{"formula": "Si2AsP", "case": "sheet, -2% biaxial strain in its plane", "xc": "DFT-PBE", "valence band maximum below the vacuum level [eV]": 5.5}
{"formula": "Gd2O3", "sg": "P6/mmm", "xc": "DFT-PBE", "largest local spin magnetic moment μ_spin [Bohr magnetons]": 6.777}
{"formula": "GeSnF2I2", "case": "2D slab", "xc": "DFT-HSE06", "calculated E_gap [eV]": 2.1}
{"formula": "rhombohedral Ga2Al3Sb4As", "sg": "R3m", "xc": "MACE-MPA-0 (machine-learned potential)", "remark": "without LO-TO splitting", "ω_max(Γ) [1/cm]": 323}
{"formula": "orthorhombic BaSbBr", "sg": "Fmmm", "xc": "SevenNet-0 (machine-learned potential)", "remark": "without LO-TO splitting", "ω_max(Γ) [1/cm]": 192}
{"formula": "tetragonal Fe2IrAl", "sg": "P4/mmm", "xc": "DFT-PBE", "net spin moment [μ_B/atom]": 1.1}
{"formula": "hexagonal HfTi3AlN3", "sg": "P-6m2", "xc": "LAK", "electronic density of states near the Fermi level (within about 0.4 eV) [states/eV per atom]": 0.277}
{"formula": "IrCu", "sg": "R-3m", "case": "started as CuPt type", "xc": "WC", "electronic density of states near the Fermi level (within about 0.2 eV) [states/eV per atom]": 1.163, "avg. Fermi velocity vF [10⁵ m/s]": 3.694}
{"formula": "argutite (GeO2)", "xc": "DFT-PBEsol", "mh* (harmonic average over directions) [m_e]": 1.274}
{"formula": "orthorhombic Si2CSn", "sg": "Pmm2", "case": "under 6 GPa", "xc": "DFT-PBE", "electronic density of states near the Fermi level (within about 0.2 eV) [states/eV per atom]": 0.246, "avg. Fermi velocity vF [10⁵ m/s]": 8.565}
{"formula": "PHF2", "sg": "P212121", "case": "-2.25% biaxial strain in the (001) plane, other dimensions held", "xc": "HSE06@PBE", "calculated direct band gap [eV]": 4.038}
{"formula": "orthorhombic Ru2NiAl3", "sg": "Cmmm", "case": "(001) in-plane biaxial strain of -0.75%", "xc": "DFT-PBEsol", "lattice parameter a [Å]": 4.069, "lattice constant b [Å]": 12.24, "cell parameter along the c axis [Å]": 3.036, "ρ_calc [g/cc]": 7.507, "mean nearest-neighbour distance [Å]": 2.513, "shortest Ru–neighbor distance in the first coordination shell [Å]": 2.486}